When Y3ScO6 (R-3) (+1.5% biaxial strain in the (10-10) plane) is calculated with DFT (r2SCAN) (remark: doubtful), the hole mass (harmonic mean over directions) is 1.635 m_e.